Calculated properties

| Crystal | Symmetry | Case | Functional | Calculated E<sub>g</sub>^dir [eV] | observed |
|---|---|---|---|---|---|
| indium sesquioxide | C2/m | (100) face, 17.4 Å thick film | PBEsol | 0.744 | In2O3 (Ia-3): optical gap 3.75 eV (undoped) |
| rutile titania | - | (100) face, 9.2 Å thick film | LDA | 2.361 | bulk TiO2 (rutile, P42/mnm): smallest direct gap 3.2 eV |
| ordered WS<sub>1.5</sub>Se<sub>0.5</sub> | Cm | - | HSE06@PBE | 2.025 | - |
| rutile HfO2 | P42/mnm | (110) surface, 13.8 Å film | revPBE | 3.947 | bulk HfO2 (phase not stated): smallest direct gap 5.9 eV |